When the recoil ejection of O from the surface of fluorinated bixbyite In2O3(111), with 10.1 F per nm² (single trajectory, O bonded to 3 In atoms of the slab and 1.27 Å lower than the highest atom, given 7.199 eV of kinetic energy along the outward normal, 1.78 nm² supercell, T = 0 K) is calculated with r²SCAN molecular dynamics, the maximum restoring force on the O atom is 4.92 eV/Å, the outward normal displacement of O at peak force is 1.15 angstrom, the polar emission angle as the O comes clear of the surface is 35 °, the E∥ of O as it clears the surface is 0.15 eV, the lattice kinetic energy as the departing O atom clears the slab is 0.22 eV and the Δr_max of the slab atoms as the ejected O comes clear is 0.21 angstrom.
We ran r²SCAN molecular dynamics on the recoil ejection of O from the surface of bare bixbyite Y2O3(111) (kick along the outward normal to the O atom, which has 4 O-Y bonds to the surface and lies 1.36 Å below the highest atom, 1.94 nm² cell at 0 K, one trajectory after a recoil of 11.09 eV) and found that its maximum restoring force on the O atom is 4.18 eV/Å, its outward normal displacement of O at peak force is 1.88 angstrom, its polar emission angle as the O comes clear of the surface is 17 °, its E∥ of O as it clears the surface is 0.12 eV, its lattice kinetic energy as the departing O atom clears the slab is 0.64 eV and its Δr_max of the slab atoms as the ejected O comes clear is 0.32 angstrom.